tetragonal Al1 Co6 Nb1 (P4/mmm, no. 123) by DFT-LDA → DOS near EF (about ±0.2 eV) 1.287 states/eV per atom, electron spin polarization in an energy window around EF -19.97 %, largest on-site spin moment 0.569 Bohr magnetons
hexagonal Hf1 S4 W1 (P-6m2, no. 187) by MS2 → DOS near EF (about ±0.2 eV) 0.219 states/eV per atom